Computed values

According to MACE-MPA-0 (machine-learned potential), Zr2MnIr2CuAl2 [Fmm2, no. 42] ((100)-plane biaxial strain: +1.5%) has an energy relative to the unstrained structure of 5.051 meV atom⁻¹ and an average in-plane stress (tensile positive) of 3.321 GPa.
According to PBEsol, IrCu11 [C2/m, no. 12] has a mean atomic volume of 11.6 Å^3/atom.
At the HSE06 level, rock-salt SnTe [Fm-3m] (+1% uniaxial strain along [111]) shows a strong-absorption edge at α = 10 × 10⁴ cm⁻¹ of 0.856 eV, a reflectance at 589 nm of 76.39 %, a refractive index at a wavelength of 589 nm of 3.915, an extinction coefficient k at 589 nm of 6.494, a refractive index at a wavelength of 193 nm of 1.476 and an extinction coefficient k at 193 nm of 1.421. When unstrained SnTe (rock salt, Fm-3m) is measured, the refractive index is 6.5 (300 K).
At the r2SCAN+D3(BJ) level, Pt3NiSe8 [R-3m, no. 166] shows a cell length a of 7.297 Å, a unit cell dimension c of 16.91 Å, a density ρ of 8.152 g/cc and a ⟨d_NN⟩ of 2.446 Å.
At the PBEsol level, La2Ag2AlInGa4 [Pmm2, no. 25] shows a mean atomic volume of 20.9 Å^3/atom.
According to r2SCAN+rVV10, Mo4AlGeC2 [P-6m2] (-2.4% biaxial strain in the (10-10) plane) has an electronic density of states near the Fermi level (within about 0.2 eV) of 0.516 states/eV per atom, an energy relative to the unstrained structure of 19.57 meV atom⁻¹ and an average in-plane stress (tensile positive) of -10.18 GPa.
At the HSE06 level, Cs2PbHgCl6 [I4/mmm, no. 139] shows a mean atomic volume of 33.5 Å^3/atom.
At the HSE06 level, CePd2Al3In5 [Cm, no. 8] ((100)-plane biaxial strain: -1.5%) shows a magnetic moment per atom of 0.09 μB/atom.